Computed values

crystal & case & functional & remark & result \\
\hline
aq. reaction producing GeH$_2$F(GeH$_3$) + GeH$_4$ from HF + GeH$_2$(GeH$_3$)$_2$ & non-ionized species at 1 mol·L⁻¹ in pure water, solvent not modeled explicitly & ωB97M-V/C-PCM//B3LYP-D4 & checked against only a few measurements & Gibbs energy of reaction at 25 °C -20.6 kJ/mol \\
PH$_2$* → PH* + H* on the Si-terminated CoSi$_2$(111) surface & - & r2SCAN+rVV10//rev-vdW-DF2 & the same calculation in rev-vdW-DF2 missed its lab check; the barrier may be too low, as DFT didn't follow the whole path & activation barrier from the adsorbed reactant 0.56 eV \\